Crystal, Symmetry, Case, measured, Method, Remark, Result
tetragonal TiTa, "P4/nmm, tetragonal", "(001) slab, 19.3 Å film", -, HSE06, -, work function φ 3.27 eV
Zr3RuFe2, P4/mmm, "(101) surface, 6.0 Å film", -, HISS, doubtful: it includes the strain energy of another functional's geometry, surface energy 2.07 J m⁻²
AgGaTe2, I-42d, "Al substituting for Ag, 10% Al", -, PBEsol+D3(BJ), -, calculated electronic gap between occupied and empty levels 0.000 eV
monoclinic Y₂SnTe₄, "C2/m, monoclinic", -, -, r2SCAN+D3(BJ)-ATM, doubtful, m_e* 0.30 m0
Hf3O, P6322, -, -, PBEsol, -, density of electronic states g(E) within roughly 0.4 eV on either side of the Fermi level 0.557 states/eV per atom
orthorhombic NbW₃Mo₂, "Imma, orthorhombic", "(110) slab, 4.0 Å film", -, PBEsol, -, surface energy 3.42 J m⁻²
tetragonal LaCo₂BP, "I4mm, tetragonal", "neutral boron on the phosphorus site (B_{P}), 25-atom cell", -, r2SCAN-L, -, density of electronic states g(E) within roughly 0.4 eV on either side of the Fermi level 0.611 states/eV per atom
C15 NbCr2, Fd-3m, -, a = 6.98 Å (C15), r2SCAN, -, a-axis lattice constant 6.898 Å
MnAl3, Fmmm, -, -, HSE06, doubtful, average volume per atom 15.8 A^3/atom
rhombohedral La₄ZnAl₂, "R3̄m, rhombohedral", "(101̄1) slab, 8.9 Å film", -, mBEEF, doubtful: it includes the strain energy of another functional's geometry, surface energy 0.85 J m⁻²
tetragonal Ti₂RuPtBi₂, "I4̄2d, tetragonal", -, -, HSE06, -, formation energy per atom -0.60 eV/atom
monoclinic ordered MoS₀.₅Te₀.₇₅Se₀.₇₅, "Pm, monoclinic", -, -, LDA, -, m_e* 0.62 m0
monoclinic Ag₂Cu₂TeO₆, "C2/m, monoclinic", "(010) slab, 13.2 Å film", -, PBEsol, not the ground state, work function φ 5.17 eV
tetragonal Ba₂NiO₄, "I4/mmm, tetragonal", "(001) slab, 19.3 Å film", -, HISS, -, calculated electronic band gap 0.00 eV
monoclinic Sc₂MnCo₂Al, "C2/m, monoclinic", -, -, PBEsol, -, formation energy per atom -0.36 eV/atom
orthorhombic Ge₃Si₆C, "Imm2, orthorhombic", "neutral carbon on the germanium site (C_{Ge}) (site 2 of 3), 50-atom cell", -, PBEsol, -, density of electronic states g(E) within roughly 0.4 eV on either side of the Fermi level 0.088 states/eV per atom